Simulation summary

DFT (r2SCAN) predicts that CoBe12 [I4/mmm] has an ε2 at 3 eV excluding the intraband (Drude) term of 18 and an ε2 at 5 eV excluding the intraband (Drude) term of 10.